First-principles data

## Sc3TiMnP5 [Pm, #6]
r2SCAN+rVV10 results
D_calc: 3.74 g/cc
decomposition energy (negative if stable): 60 meV atom⁻¹
energy of cohesion: 5.23 eV per atom
DOS at the Fermi level: 0.27 per eV per atom

## Cr2Si [Pmmn, #59]
r2SCAN meta-GGA results
heat of formation: -0.10 eV per atom